1. AgCdAlTe₃ [Cm, monoclinic], (0 1 0)-oriented surface, 8.9 Å thin film: HSE06 VBM depth below vacuum 5.79 eV
2. CoNi₇Ge₄ [Pm, monoclinic], Cu-for-Ni substitution (site 2 of 7), 1 in every 14 substituted: PET-OMat-S (machine-learned potential) ΔE_sub 0.63 eV
3. MgTi [P4/nmm], (101) surface, 10.9 Å film: r²SCAN surface energy γ 1.47 J/m²
4. LaAgGa6 [P4/mmm]: r²SCAN DOS near E_F (about ±0.4 eV) 0.251 states/eV per atom
5. Hf₂Co₆B, slab model of the (111) surface, ~9 Å thick, indexed on the ordered crystal's axes: r²SCAN DOS near E_F (about ±0.2 eV) 0.587 states/eV per atom, near-E_F spin polarization -59.29 %, highest spin magnetic moment among all atomic sites 1.284 Bohr magnetons
6. La₃YO₆ [R3̄, rhombohedral], Hf-for-Y substitution (site 1 of 2), 1 in every 4 substituted: r²SCAN lattice parameter a 10.12 angstrom, length of lattice vector c 11.75 angstrom, ⟨d⟩ from the doped site to its 6 NNs 2.105 angstrom, relative change in mean atomic volume -0.839 %
7. MgCd5Hg2Se8 [Cm]: HSE06 average distance between Cd and its 4 nearest neighbours 2.660 angstrom, average distance between Mg and its 4 nearest neighbours 2.595 angstrom
8. Co₂NiCu [I4̄m2, tetragonal], (1 0 0)-oriented surface, 3.5 Å thin film: HSE06 calculated band-gap energy 0.00 eV
9. orthorhombic perovskite YbVO₃: HSE06 highest spin magnetic moment among all atomic sites 1.453 Bohr magnetons [experimental value: ordered moment = 1.2 μB (distorted perovskite, for V, 4.2 K, neutron diffraction)]
10. MgPbSSe [P2/m, monoclinic]: PBEsol lattice parameter a 6.911 angstrom, lattice constant b 3.991 angstrom, length of lattice vector c 7.044 angstrom, D_calc 6.194 g cm⁻³, ⟨d_NN⟩ 2.775 angstrom, conventional unit-cell parameter β 109.1 degrees
11. RuSn₂ [I4/mcm, tetragonal], Ca-for-Sn substitution, 1 in every 16 substituted: HSE06 DOS near E_F (about ±0.4 eV) 0.464 states/eV per atom
12. Pb₂CdO₂Cl₂ [C2/m, monoclinic], 2D slab, 1-layer: rev-vdW-DF2 hole effective mass (harmonic mean over directions) 2.122 m_0
13. Mg2ZnO3 [Ama2], (010) surface, 7.9 Å film: HSE06 calculated band-gap energy 3.89 eV
14. Mg₂NiAg [P4/mmm, tetragonal]: PET-OMat-S (machine-learned potential) bulk modulus 74 GPa
15. TaSn2PtSe8 [P3m1]: HSE06 (remark: doubtful: it includes the strain energy of another functional's geometry) formation energy -0.50 eV atom⁻¹
16. ordered GaP₀.₈Sb₀.₂ [I4̄, tetragonal]: PBEsol calculated direct band gap 1.339 eV